Cu7BiO12 (space group Im-3) was studied in DFT (PBEsol), where its density of states within about 0.4 eV of the Fermi level equals 0.479 states/eV per atom.
Within rev-vdW-DF2, orthorhombic intermetallic Mg5VRh6 (space group Cmmm) is found to have a calculated band gap of 0.00 eV.
rhombohedral intermetallic Cs3Rb2AuBi2 (space group R-3m) was studied in DFT (PBEsol), where its bulk modulus equals 14 GPa.
Within HSE06 hybrid DFT, tetragonal intermetallic YNi2Al2 (space group I4/mmm) is found to have a density of states within about 0.4 eV of the Fermi level of 0.583 states/eV per atom.
Within DFT (PBEsol), the (11-20) facet of hexagonal LiAuC2 (lithium gold carbide) (space group P-6m2) (13.1 Å film) is found to have a calculated band gap of 0.94 eV.
Within r2SCAN meta-GGA, trigonal intermetallic Zn2Al7 (space group P-31m) is found to have a lattice constant a of 4.872 Å and a lattice constant c of 6.881 Å.
Within DFT (PBEsol), orthorhombic PdPtF8 (palladium platinum fluoride) (space group Imm2) is found to have a volume of 12.8 Å³ per atom.
Within MACE-MPA-0 (machine-learned potential), orthorhombic Ba3Cu2O5 (barium copper oxide) (space group Immm) is found to have a bulk modulus of 87 GPa.
monoclinic intermetallic W7Mo5 (space group C2/m) was studied in PET-OMat-S (machine-learned potential), where its energy of formation equals -0.01 eV per atom.
Within r2SCAN meta-GGA, a neutral missing copper atom in rhombohedral Pd3CuO6 (palladium copper oxide) (space group R3) (40-atom cell) is found to have a mean outward shift of the defect site's first shell of neighbours of 0.056 Å and a largest shift of a host atom of 0.090 Å.
A (010)-oriented slab of intermetallic CaAuZn2 (about 10 Å thick (on the ordered crystal's own axes), with Mg for the outermost Ca) was studied in r2SCAN meta-GGA (remark: doubtful), where its density of states within about 0.2 eV of the Fermi level equals 0.464 states/eV per atom.
Within HSE06 hybrid DFT, a manganese-for-zinc substitution in cubic Cu6ZnO8 (copper zinc oxide) (space group Fm-3m) (1 in 4) is found to have a largest spin moment on one atom of 3.878 μB.